First-principles data

Zn2SnO4 (P4122) doped with W on 6.25% of the Sn sites (7.7×10²⁰ cm⁻³), periodic array of neutral dopants, at the undoped r2SCAN lattice, no spin-orbit coupling
functional: r2SCAN
remark: not checked against measurements; dopant states pin the Fermi level, so the carrier count is an estimate
mean energy of the third-lowest majority-spin W d level in the conduction band (above the valence band edge): 3.05 eV
bottom of the third-lowest majority-spin W d level in the conduction band (above the valence band edge): 2.98 eV
top of the third-lowest majority-spin W d level in the conduction band (above the valence band edge): 3.11 eV
filling of the third-lowest majority-spin W d level in the conduction band: 0.0 %
share on W of the third-lowest majority-spin W d level in the conduction band: 70 %